harmonic transition-state theory on RPBE//rev-vdW-DF2 gives the reaction CH3CH2CH2CH2* → CH3CH2CH2CH* + H* on Ni/Si-terminated NiSi(010) (axes b < a < c) a log10 k_fwd (s⁻¹) at 200 °C of -1.7, a log10 k_fwd (s⁻¹) at 300 °C of 0.9, a log10 k_fwd (s⁻¹) at 400 °C of 2.7 and a log10 of the backward rate constant in site⁻¹ s⁻¹ at 300 °C and unit coverages of 0.2.
r2SCAN+rVV10 gives a rearranged model of NH₂- and NH-bearing amorphous Si₃N₄ with Br replacing NH₂ at an areal density of 3.4 nm⁻² (1.16 nm² cell) (remark: a rebuilt layer, which a real surface needn't reach; one patch of a glass that a learned potential made) a ΔE_vac vs. the unmodified surface (referenced to the potential deep in the slab) of 1.19 eV.
r2SCAN+rVV10 gives Cr_In in ZB indium monoarsenide a no. of unpaired e⁻ (charge +1) of 2, a no. of unpaired e⁻ (charge 0) of 3, a Cr local moment for q = +1 (PAW sphere) of 2.69 μ_B and a Cr local moment for q = 0 (PAW sphere) of 2.98 μ_B.
harmonic transition-state theory on rev-vdW-DF2 gives the bond scission of adsorbed CH₂OH that gives CH₂* and OH* on the Al-terminated (100) surface of RuAl (remark: this method missed its lab check on barriers) a log10 k_fwd (s⁻¹) at 200 °C of 8.2, a log10 k_fwd (s⁻¹) at 300 °C of 9.2, a log10 k_fwd (s⁻¹) at 400 °C of 9.9 and a log10 of the backward rate constant in site⁻¹ s⁻¹ at 300 °C and unit coverages of 1.2.
RPBE//rev-vdW-DF2 predicts that TiHCl₃* -> TiCl₃* + H* on γ-TiAl(110) with Al termination (remark: this method puts whole depositions too far uphill; may include the slab's own magnetism) has a ΔE of reaction with adsorbates at infinite separation of -0.02 eV.
r2SCAN meta-GGA gives N on O's site in amorphous In-Ga oxide (In:Ga = 2:1) (at an O site originally bonded to Ga at 1.87 Å, Ga at 1.92 Å, In at 2.24 Å) (remark: a learned potential made the glass; not checked against measurements, and a related check on crystals missed; a single hole may be bound too weakly; one site in one model; may include the glass's own relaxation) a transition level ε(+/0) measured down from the CBM of -0.36 eV, a transition level ε(0/-) measured down from the CBM of 0.55 eV, a transition level ε(+/0) measured from the VBM of 1.80 eV and a transition level ε(0/-) measured from the VBM of 0.89 eV.
r2SCAN on RPBE geometries gives Sn_Co at a basal <a>-type edge dislocation in Co (cobalt metal) (P6₃/mmc) (Burgers vector 1/3⟨11-20⟩, line along ⟨1-100⟩, glide plane (0001), one defect per 8.7 Å of line) (remark: this method missed its lab check in other metals; this method wrongly puts fcc cobalt below hcp) a binding energy to the dislocation (positive = attractive) of 0.38 eV.
ωB97M(2)//PBE0-D3(BJ) predicts that the gas-phase reaction NiHBr → Ni + HBr (remark: not checked against measurements; a ground state's spin is unsure; the program warned about an electronic state) has a ΔH_298K for the reaction of 198.9 kJ/mol.
PBEsol + Boltzmann transport gives D022 Al3Nb (I4/mmm) (D022 structure) (remark: the same calculation in r2SCAN missed its lab check) an electrical resistivity due to phonon scattering at 673 K, current along a of 61.6 micro-ohm cm, a phonon-limited electrical resistivity along c at 673 K of 37.4 micro-ohm cm and a phonon-limited electrical resistivity at 673 K, averaged over directions of 50.7 micro-ohm cm.
r2SCAN+rVV10 predicts that a full inhibitor layer of phenol (bound by phenol + OH* → C6H5O* + H2O) on a-Al₂O₃ slab with 7.2 surface OH per nm² (1.11 nm² cell, 3.6 molecules per nm²) (remark: one patch of a glass that a learned potential made; the slab has a lower form) has a mean d(O-Al) of the bonds to the surface of 1.83 Å, a mean Q_Bader of a molecule's largest adsorbed fragment of -0.85 e and a change in the cell's dipole moment from the uninhibited surface (positive if its positive end points outward) of -0.23 e Å.
r2SCAN+rVV10 predicts that a single Mo adatom on Cu(111) with Si in a quarter of its top layer (remark: not checked against measurements; functionals disagree on its spin; the added element's arrangement is assumed) has an Ea for hopping along the fast-diffusion direction of 0.326 eV.
CCSD(T)//ωB97X-D3(BJ) gives gaseous Ir(CO)(PF3) (name: carbonyl(trifluorophosphine)iridium) (remark: not checked against measurements; includes a large, rough spin-orbit shift) an IP_ad of 8.05 eV and an EA_vert of 1.50 eV.
r2SCAN ΔSCF on r2SCAN+rVV10 geometries gives an N atom (bonded to 3 C, and to Ti of the surface) of intact adsorbed NEt3 on clean TiN(100) (coverage 0.86 per nm²) (remark: its lab check passed, but had no case like this) an initial-state contribution to the N 1s core-level shift relative to the substrate peak of 2.00 eV.
ωB97X-D3(BJ) predicts that gaseous HfO(OH) (name: hydroxooxohafnium) has a vibrational wavenumber in the harmonic approximation (mode 1 out of 6, lowest first) of 189 1/cm, a vibrational wavenumber in the harmonic approximation (mode 2 out of 6, lowest first) of 482 1/cm, a vibrational wavenumber in the harmonic approximation (mode 3 out of 6, lowest first) of 510 1/cm, a vibrational wavenumber in the harmonic approximation (mode 4 out of 6, lowest first) of 670 1/cm, a vibrational wavenumber in the harmonic approximation (mode 5 out of 6, lowest first) of 957 1/cm and a vibrational wavenumber in the harmonic approximation (mode 6 out of 6, lowest first) of 3954 1/cm.
a mean-field microkinetic model on optB88-vdW//rev-vdW-DF2 (worse than guessing on published processes) gives the thermal ALD process for TaSi₂ with TaBr₅ as the first precursor and SiH₃Cl as the second reactant on Si-terminated TaSi₂(101̄2) (doses: 10 Pa for 2 s then 100 Pa for 10 s, with 5 s purges) (remark: this model missed its lab check; some by-products' volatility is assumed; saturation is unsure, as dense layers rebuild the surface; etching; that may be false, as this functional puts deposition too far uphill; the amount may depend on the film's assumed reach) a net growth per cycle of silicon at a deposition temperature of 400 °C of -4.6 atoms/nm² and a net growth per cycle of tantalum at a deposition temperature of 400 °C of -2.3 atoms/nm².
r2SCAN with semicore states predicts that a Zn atom (bonded to 4 O at 1.88 to 2.08 Å) (the highest in coupling of 3 such) in a-In–Ga–Zn–O with cation ratio In:Ga:Zn = 1:1:4 (defect-free, quenched sample 2) (remark: such values missed their lab check; a learned potential made the glass) has a QCC C_Q for Zn-67 of 23.5 MHz.